We ran r2SCAN on Pb2Zn3Se5 (R3m) (at 3 GPa) and found that its unit-cell edge length a is 3.995 Å, its unit-cell parameter c is 57.72 Å, its mass density is 6.278 g/cm^3, its mean nearest-neighbor separation is 2.508 Å and its average distance from the Se site to its first coordination shell is 2.433 Å.

We ran r2SCAN on InPSTe2 (Imm2, no. 44) (1 GPa) and found that its unit-cell edge length a is 3.960 Å, its unit cell dimension b is 5.714 Å, its unit-cell parameter c is 23.45 Å, its mass density is 5.421 g/cm^3, its mean nearest-neighbor separation is 2.696 Å and its minimum first-shell distance around S is 2.618 Å.